Calculated properties

According to r²SCAN with half a core hole, an O atom (neighbours Ga at 1.86 Å (which has 4 O), In at 2.12 Å (5 O), In at 2.14 Å (5 O); 2.19 Å from the defect) at an O vacancy (charge +2; the missing O was bonded to 1 In and 2 Ga; nearest metals Ga at 1.8 Å, Ga at 2.3 Å, In at 2.5 Å, In at 3.1 Å and In at 3.4 Å) in amorphous In-Ga oxide (In:Ga = 1:1) (remark: such values missed their lab check; a learned potential made the glass) has an O K-edge onset energy relative to that of the same atom in the defect-free cell of 0.54 eV and a change in oxygen K-edge X-ray absorption centroid energy from that of the same atom without the defect of 0.18 eV.
According to PBEsol on rescaled r²SCAN geometries, Ar at an interstitial site (Arᵢ) in Al (aluminum) (Fm3̄m) (minimum-energy Ar_Al kick-out configuration, Ar adjacent to 15 Al, Al host atoms displaced from lattice sites, Ar from Ar gas) (remark: not checked against measurements; the small cell strains the interstitial, raising its energy) has an E_sol (no ZPE) of 7.28 eV and a ΔE_sol (with r2SCAN ZPE correction) of 7.31 eV.
At the rev-vdW-DF2 level, the reaction CH3CH2I* → C2H5* + I* on Ru(0001) precovered with 1.9 (Cp) per nm² (1.59 nm² cell) (remark: not checked against measurements) shows a reaction energy for separately adsorbed reactants and products of -1.40 eV.
According to B3LYP-D4/C-PCM, the first transition state in the aqueous cleavage of the Si-Si bond of SiF3-SiH(SiH3)2 (a cluster model of silicon) by HF (3 further explicit waters, etchant at 1 mol/L, associative path; at this point: Si-F forms and H transfer) has a distance between the central Si and the leaving Si of 2.321 Å, an imaginary frequency (absolute value) of 57 cm⁻¹, an internuclear distance of the nascent Si–F bond of 2.575 Å and a forming bond–leaving group bond angle of 75 degrees.
According to DD-PBE0 on HSE06 geometries, the Cl–La complex (ClO–LaAl) in alpha-alumina (R3̄c) (charge 0, spin 1/2, about C1 symmetry, nucleus: O with 4 Al at 1.80 to 1.99 Å, 3.34 Å from the atom with the most spin) (remark: this charge is never the stable one) has a ¹⁷O isotropic hyperfine coupling constant of -178 MHz, an anisotropic ¹⁷O hyperfine coupling constant b (A∥ = a + 2b) of -9.29 MHz, a quadrupolar coupling constant χ of oxygen-17 of 3.49 MHz and a N↑ − N↓ in the atom's Voronoi cell of 0.106 electrons.
At the optB88-vdW//rev-vdW-DF2 level, adsorbed SiFI₃ on ZrSi₂(021) (axes c < a < b) with Si termination (remark: the same calculation in rev-vdW-DF2 missed its lab check on binding energies; some starts fell apart, so it may be short-lived) shows a harmonic Gibbs free energy of adsorption at 10 Pa and 200 °C of 0.40 eV, a harmonic Gibbs free energy of adsorption at 10 Pa and 300 °C of 0.66 eV and a harmonic Gibbs free energy of adsorption at 10 Pa and 400 °C of 0.91 eV.
At the r2SCAN meta-GGA level, Ti-site Re in amorphous Ti₃₅Al₁₅N₅₀ (averaged over sites) (remark: not checked against measurements; a learned potential made the glass; some hops differ from the host atom's; some hops don't start from their lowest state; sites were chosen for an easy hop of the host's atom) shows an impurity–vacancy binding energy with a neighboring V_Ti (positive values mean attraction) of -0.03 eV and an activation energy of the vacancy hop relative to that of Ti itself (difference in barriers minus vacancy binding) of 0.23 eV.
According to B3LYP-D4/C-PCM, the aqueous cleavage of the Zn-O bond of Zn(OH)(H2O)2-OZn(OH)(H2O)2 (a cluster model of an oxide of In, Ga, Zn or Sn, such as IGZO or ITO) by HBr (3 further explicit waters, etchant at 1 mol/L, its parts already together, a path on which the metal first binds the new group) (remark: this method missed its lab check; the metal has fewer neighbors than in many solids, so may react far more easily than its film; the metal may hold too few waters; ωB97M-V's barriers on metals are below measured ones; forms with a further bridge, which can be much lower, were left out) has a Gibbs free energy increase at 25 °C between the two points that define the ωB97M-V barrier of 32.5 kJ/mol.
According to rev-vdW-DF2//r²SCAN+rVV10, the reaction GaCl3(g) + H* → GaCl2* + HCl(g) (exchange with a surface group; the molecule's Cl atom bonds to the surface group's H atom, and the rest of the molecule stays on the surface) at a surface P atom on H-capped (2×2) GaP(001) (H coverage of one per dimer, A = 1.18 nm²) (remark: not checked against measurements) has a pre-reaction adsorption energy (negative = energetically favorable) of -1.63 eV, a final-state energy with the by-product desorbed, referenced to the isolated reactants of 0.31 eV, a reaction energy ΔEr before product desorption, referenced to the separated reactants of -0.07 eV and a desorption energy of the gas-phase product of 0.37 eV.
At the r2SCAN meta-GGA level, K migration by the vacancy mechanism in Ru2Al3 (I4/mmm) (on Al's site, paired with a vacancy of Al) shows a Bader charge on K at the saddle point of 0.41 e, a magnetic moment of K at the transition state of 0 μB, a transition-state relaxation volume of 6.5 Å3, a shortest K-Al interatomic distance at the saddle point of 2.68 Å and a shortest K-Ru interatomic distance at the saddle point of 2.70 Å.
According to HSE06 hybrid DFT, the Li–Zn complex (LiGa–ZnGa) in α-gallium nitride (energetically preferred configuration in each charge state) (remark: the pair may not be bound; not checked against measurements) has an E(2-/3-) - E_VBM of 2.04 eV, a pressure coefficient of ε(-2/-3) − EV of 3 meV/GPa and a pressure coefficient of EC − ε(-2/-3) of 35 meV/GPa.
According to HSE06 hybrid DFT, the Al–B complex (AlSi–BC) in 4H-silicon carbide (P6₃mc) (4H polytype, charge +1, spin 1/2, on the hexagonal site of Si and the quasi-cubic site of C, about Cs symmetry, nucleus: B with 3 Si at 1.93 to 1.96 Å and 1 Al at 2.38 Å, part of the defect and with the most spin) (remark: this charge is never the stable one; probably depends on the cell's size) has a boron-11 quadrupole coupling constant (QCC) of 4.84 MHz, an electric field gradient asymmetry parameter of 0.36, a N↑ − N↓ in the atom's Voronoi cell of 0.168 electrons, an atomic s spin population ρs (PAW sphere) of 0.005 electrons and an atomic p spin population ρp (PAW sphere) of 0.106 electrons.
At the LC-ωPBE-D3(BJ)/SMD//B3LYP-D4 level, aqueous-phase Si–N bond breaking by H₃PO₄ in silicon nitride modeled by the Si(OH)₃-NHSiH₃ cluster (6 added explicit waters, c(etchant) = 1 mol/L, along the associative path) (remark: this method missed its lab check; the change with temperature is unreliable; ωB97M-V's Si-N barriers are far below those from measured etch rates) shows a log10(k_Eyring/s⁻¹) per bond at 80 °C with 1 mol/L etchant of 5.5 and a log10(k_Eyring/s⁻¹) per bond at 160 °C with 1 mol/L etchant of 4.9.
At the transition-state theory on RPBE with r²SCAN+rVV10's prefactor level, an isolated Hf adatom at the A step of stepped Cu(111) (square microfacet) (remark: the same calculation in r2SCAN+rVV10 missed its lab check on barriers; the adatom is metastable, as it's lower once it enters or rearranges the surface; only a scale, as the barrier is under 3 kT) shows a single-path rate of terrace migration by hopping at 25 °C of 1.4e+11 s⁻¹, a single-path rate of terrace migration by hopping at 100 °C of 2.3e+11 s⁻¹, a single-path rate of terrace migration by hopping at 250 °C of 3.8e+11 s⁻¹ and a single-path rate of terrace migration by hopping at 400 °C of 5.1e+11 s⁻¹.
According to transition-state theory on HSE06-D3(BJ)//r²SCAN+rVV10 with a CCSD(T) cluster correction, the etch step (*O)3SiF + CHF3(g) → (*O)2SiF2 + *OCHF2 (CHF3 breaking the Si-O back bond) on amorphous SiO₂ with a surface F coverage of 4.1 nm⁻² (central Si with r(Si–F) = 1.56 Å and r(Si–O) = 1.61, 1.62, 1.64 Å before reaction, scissile bond 1.64 Å, A_cell = 1.45 nm²) (remark: r2SCAN+rVV10 missed its lab check on barriers; a lower path may exist; one patch of a glass that a learned potential made; one site of one small amorphous model; the surface is metastable, as it has a lower form) has a log10(r/s⁻¹) for barrier crossing per vacant site from the gas at 1 Torr and 25 °C of -47.1, a log10(r/s⁻¹) for barrier crossing per vacant site from the gas at 1 Torr and 250 °C of -26.0, a log10(r/s⁻¹) for barrier crossing per vacant site from the gas at 1 Torr and 600 °C of -14.6, a log10(k/s⁻¹) for barrier crossing from the adsorbed state at 25 °C of -41.3, a log10(k/s⁻¹) for barrier crossing from the adsorbed state at 250 °C of -18.4 and a log10(k/s⁻¹) for barrier crossing from the adsorbed state at 600 °C of -6.2.
According to binary-encounter-Bethe (BEB) theory on G0W0 levels//ωB97X-D3(BJ), gaseous AsOBr2 (name: dibromooxoarsenic) (remark: this method missed its lab check) has a maximum total electron-impact ionization cross section of 13.1 Å².
According to r2SCAN meta-GGA, an O atom (bonded to 1 In and 2 Ga; 3.32 Å from the defect) at an O vacancy with one H 5.5 Å away (charge +1; as H on metal; the missing O was bonded to 1 In and 2 Ga; the metals nearest to the vacant site are Ga at 1.8 Å, Ga at 2.1 Å, In at 2.3 Å, Ga at 2.8 Å and Ga at 3.3 Å) in amorphous phase of In-Ga-Zn-O with 2:3:1 cation stoichiometry (remark: such values missed their lab check; a learned potential made the glass) has a ¹⁷O NMR quadrupolar coupling parameter C_Q of 4.69 MHz and a quadrupolar asymmetry parameter ηQ of 0.48.
According to DD-PBE0 on HSE06 geometries, Sr on Hf's site next to a vacancy of O in HfO2 (Pca21) (charge +1, spin 1/2, on the O site with 3 Hf at a mean 2.10 Å, about C1 symmetry) (remark: this charge is never the stable one; the electron may be partly the host's own) has a sum of Hf atomic spin populations of -0.03 electrons, a sum of O atomic spin populations of 1.02 electrons and a sum of Sr atomic spin populations of 0.01 electrons.
At the r²SCAN+rVV10//rev-vdW-DF2 level, CH₃CH₂CH₂CH on Rh(100) (remark: the same calculation in rev-vdW-DF2 missed its lab check) shows a ΔE_form (ref. CH₄(g) and H₂(g)) of 2.19 eV.
According to DFT-LDA, a RuAl bicrystal (CsCl structure type) with Al atoms replaced by Mn at its Σ9 (221)[11̄0] symmetric tilt boundary (3.75 solute atoms/nm²) (remark: the solute's site lies off the boundary plane) has a Mn dopant magnetic moment of 2.62 μB.
At the HSE06 hybrid DFT level, Y on Hf's site next to a vacancy of O in HfZrO4 (Pc) (polar orthorhombic phase, Hf and Zr in alternate (001) planes, charge 0, spin 1/2, on the O site with 2 Hf and 1 Zr at a mean 2.11 Å, about C1 symmetry, nucleus: Zr with 7 O at 2.04 to 2.28 Å, 3.54 Å from the atom with the most spin) shows a ⁹¹Zr quadrupole coupling constant CQ of 22.5 MHz, an electric field gradient asymmetry parameter of 0.29, a N↑ − N↓ in the atom's Voronoi cell of 0.006 electrons, an atomic s spin population ρs (PAW sphere) of 0.002 electrons and a d-orbital spin population in the atom's PAW sphere of 0.004 electrons.
At the PBEsol ΔSCF on r²SCAN+rVV10 geometries level, a C atom (bonded to 3 H and N; one of 4 alike) of intact adsorbed SiMe2(NMe2)2 on bare anatase-phase TiO₂ (101) substrate (θ = 0.86 nm⁻²) (remark: its lab check passed, but had no case like this) shows a binding energy Eb of the carbon 1s level with respect to the vacuum level of the surface without adsorbates (calibrated to one measured line) of 290.77 eV.
According to r2SCAN meta-GGA, an ordered alloy with As on 1 of 16 Ge sites in Ge (germanium) (Fd3̄m) (electrically neutral F4̄3m cell of Ge₁₅As, shear loading along [112̄] on (111), fully relaxed apart from the imposed shear) has a Ge–Ge distance for the most elongated Ge–Ge neighbor pair under 0% shear strain of 2.464 Å, a Ge–Ge distance for the most elongated Ge–Ge neighbor pair under 1.4% shear strain of 2.466 Å, a Ge–Ge distance for the most elongated Ge–Ge neighbor pair under 3.5% shear strain of 2.470 Å, a Ge–Ge distance for the most elongated Ge–Ge neighbor pair under 7% shear strain of 2.478 Å, a Ge–Ge distance for the most elongated Ge–Ge neighbor pair under 10.5% shear strain of 2.485 Å and a Ge–Ge distance for the most elongated Ge–Ge neighbor pair under 14% shear strain of 2.492 Å.
According to TASK on r²SCAN geometries, R3m-phase InGaZnO₄ doped on the In site at P/(P + In) = 11.1 at.% (1.4×10²¹ P atoms/cm³) (layered Ga/Zn ordering, periodically repeated neutral impurities of Cs symmetry, r2SCAN lattice of the pure host crystal, spin-orbit coupling not included) (remark: not checked against measurements) has a calculated undoped band-gap energy Eg0 of 2.672 eV.